Computed values

## NiAl(110) on MgF2(101) (rutile structure)
r2SCAN+rVV10 with HSE06 band edges results
electron injection barrier: 3.02 eV

## Bi/AlN(0001) Schottky contact
r2SCAN with HSE06 band edges results
remark: this method failed its lab check
electron injection barrier: 2.13 eV
hole injection barrier: 3.48 eV

## As in place of Ge at the interface of NiGe(001) on Ge(001), 1.03×10¹⁴ per cm²
HSE results
remark: the Fermi level reaches a band edge; an idealized interface; the same calculation in r2SCAN failed its lab check
electron SBH: 0.64 eV
p-type SBH: 0.10 eV

## TiAl/InGaP2(110) Schottky contact
r2SCAN with HSE06 band edges results
remark: this method failed a lab check: a barrier's change between two contacts on one III–V crystal; this method failed a lab check: a barrier's change between two nitrides or other such compounds on Si or Ge
electron injection barrier: 0.50 eV
hole injection barrier: 1.24 eV

## Ag(111)/Li2O(110) interface
r2SCAN+rVV10 with HSE06 band edges results
electron injection barrier: 3.85 eV

## RuO2/3C-SiC(110) Schottky contact
r2SCAN with HSE06 band edges results
remark: this method failed its lab check
electron injection barrier: 1.32 eV
hole injection barrier: 0.90 eV

## Rh3Te2 on AlGaN2(000-1)
r2SCAN with HSE06 band edges results
remark: this method failed its lab check
electron injection barrier: 2.79 eV
hole injection barrier: 1.39 eV

## Ge2As2Te5(0001) covered by PtSi(101)
r2SCAN+rVV10 with HSE06 band edges results
remark: this method failed a lab check: a barrier's change between two metals on one substrate
electron injection barrier: 0.06 eV
hole injection barrier: 0.40 eV

## LuN(100) covered by Pd2Si(10-10)
r2SCAN+rVV10 with HSE06 band edges results
remark: this method failed a lab check: a barrier's change between two metals on one substrate
electron injection barrier: -0.14 eV
hole injection barrier: 1.21 eV

## Im-3m Ta(110) on Fd-3m C(110)
r2SCAN+rVV10 with HSE06 band edges results
remark: this method failed a lab check: a barrier's change between two metals on one substrate
electron injection barrier: 4.35 eV
hole injection barrier: 0.96 eV
experiment: Ta on C (diamond): Schottky barrier for holes = 0.8 eV ((001) face, hydrogen-terminated surface, I-V)

## Sc on diamond(110)
r2SCAN with HSE06 band edges results
remark: this method failed its lab check
electron injection barrier: 4.30 eV
hole injection barrier: 1.00 eV

## BaO2(001) covered by Pd4Se(001)
r2SCAN+rVV10 with HSE06 band edges results
remark: this method failed a lab check: a barrier's change between two metals on one substrate
electron injection barrier: 1.90 eV
hole injection barrier: 1.96 eV

## Si0.8Al0.2N1.27 in contact with GaN
r2SCAN with hybrid band edges results
remark: a learned potential made the glass; this method failed a lab check: barrier for electrons
ΔEc (Si0.8Al0.2N1.27 relative to GaN): 1.712 eV

## Ca/CdTe(001) Schottky contact
r2SCAN with HSE06 band edges results
remark: this method failed a lab check: a barrier's change between two contacts on one III–V crystal; this method failed a lab check: a barrier's change between two nitrides or other such compounds on Si or Ge
electron injection barrier: -0.37 eV
hole injection barrier: 1.61 eV

## LaIr5 on BP(110)
r2SCAN with HSE06 band edges results
remark: this method failed its lab check
electron injection barrier: 1.44 eV
hole injection barrier: 0.51 eV

## Co(0001) on ZnO(10−10) (wurtzite structure)
r2SCAN+rVV10 with HSE06 band edges results
electron injection barrier: 0.22 eV